Simulation summary

Crystal  Symmetry  System  Functional  Remark  Result
reaction Mo(CH2CHCH2)Cp(CO)2* + O* → Mo(cyclo[CCHCHCHCH])(CH2CHCH2)(CO)2* + OH* on Mo(111)  -  -  harmonic transition-state theory on r²SCAN+rVV10//rev-vdW-DF2  the same calculation in rev-vdW-DF2 missed its lab check on barriers  log10 of the forward reaction rate per site in s⁻¹ at unit coverages and 200 °C 6.3; log10 of the forward reaction rate per site in s⁻¹ at unit coverages and 300 °C 7.5; log10 of the forward reaction rate per site in s⁻¹ at unit coverages and 400 °C 8.3; log10(k_rev/s⁻¹) at 300 °C, per site at unit coverages 10.9
amorphous In-Zn oxide (In:Zn = 2:1)  -  O atom (bonded to 1 In and 2 Zn; to 1 In and 3 Zn without the defect; 3.58 Å from the defect) at interstitial H (charge +1; as a hydroxyl; nearest metals In at 2.6 Å, In at 2.7 Å, In at 3.0 Å, In at 3.1 Å and In at 3.1 Å)  LAK on r²SCAN geometries  such values missed their lab check; a learned potential made the glass; includes a lasting rearrangement of the glass  ¹⁷O C_Q 3.06 MHz
GaAl3P4  P-43m  interstitial Au, an ordered alloy  r²SCAN with HSE06 band edges  a lower state may be missing  q_max (stable charge states) 1 e; lowest stable net charge -1 e
monoclinic HfO2  P21/c  Nb on Hf's site next to Si on Hf's site, net spin 1 μB at charge +2 and 0 μB at charge +1  DD-r²SCAN  the same atoms are lower as another defect; the host also self-traps holes; such values missed their lab check  vertical absorption energy for exciting a valence band electron to the defect at charge +2 2.44 eV
cubic yttria  No. 206  complex of a substitutional zirconium impurity at the yttrium site and a substitutional fluorine impurity at the oxygen site, charge +1, spin 1/2, on the Y site with 6 O at a mean 2.28 Å, about C1 symmetry, nucleus: Zr with 5 O at 2.06 to 2.25 Å, part of the defect and with the most spin  DD-PBE0 on HSE06 geometries  hardly checked against measurements for such a metal; much of the isotropic part may be the PAW potential's error; the isotropic part is numerically unsure by about 3 MHz; the orbital term is left out, and may be large; the isotropic part lacks core polarization  isotropic component of the ⁹¹Zr hyperfine tensor -192 MHz
In-Zn-O in the amorphous phase (In:Zn at. ratio 1:1)  -  O atom (bonded to 2 In and 3 Zn at 2.14 to 2.35 Å), defect-free, quenched sample 5  r2SCAN  such values missed their lab check; a learned potential made the glass  ¹⁷O C_Q 1.79 MHz; asymmetry η_Q of the quadrupole coupling tensor 0.73
the reaction SiI2OC(CH3)(CHC(CH3)(O))* → SiIOC(CH3)(CHC(CH3)(O))* + I* on Sc/Si-terminated ScSi(010) (axes c < a < b)  -  -  rev-vdW-DF2  this method missed its lab check; further bonds break past the saddle  E_a from the adsorbed reactant 0.14 eV
monoclinic zirconium dioxide  No. 14  complex of a substitutional tantalum impurity at the zirconium site and a substitutional scandium impurity at the zirconium site, in its lowest form at each charge  DD-r²SCAN  not checked against measurements  relaxation volume for q = +1, E_F at the VBM -6.0 Å^3; relaxation volume of the defect with charge +1, electron chemical potential at the CBM -5.7 Å^3
Si2N2O (disilicon dinitride oxide)  -  struck Si lattice atom, sinoite structure, axes c < b < a, bonded to 3 N and 1 O, 200-atom cell at 0 K, kicked about 3° off the line of one of its bonds, towards that neighbour, 3° from pointing at a bonded neighbour, 97° from the c axis, on a line that passes 0.1 Å from the O atom 1.6 Å ahead, one trajectory after a recoil of 32.6 eV  RPBE on r²SCAN geometries  not checked against measurements  total formation energy of the relaxed residual defects 6.71 eV
reaction N2* → 2 N* on Al/Cu-terminated η2-CuAl(001) (axes b < c < a)  -  -  r²SCAN+rVV10//rev-vdW-DF2  the same calculation in rev-vdW-DF2 missed its lab check  E_a from the adsorbed reactant 1.72 eV; E_a,app (from the gas-phase reactant) 1.49 eV
ZrB2 (zirconium diboride)  No. 191  fluorine interstitial defect, most stable site, F next to 3 Zr and 8 B, F taken from F2 gas  r²SCAN+rVV10 on rescaled r²SCAN geometries  not checked against measurements  dissolution energy neglecting zero-point vibrations 2.56 eV; solution energy with zero-point vibrational energy (ZPVE) evaluated at the r2SCAN level 2.62 eV
(111) facet of MgO, hydroxylated to 13.1 bridging OH per nm²  -  Mo atom (bonded to 2 O and 2 Cl, and to O of the surface) of intact adsorbed MoO2Cl2, coverage 1.09 per nm²  r²SCAN ΔSCF on r²SCAN+rVV10 geometries  its lab check passed, but had no case like this; its calibration, in a metal, may not carry over; a bond of the surface opens; less sure, as electrons probably drifted into a level that the hole pulls down; functionals disagree widely; less sure for a transition metal in a compound  binding energy E_b of the molybdenum 3d5/2 level with respect to the vacuum level of the surface without adsorbates (calibrated to one measured line) 235.19 eV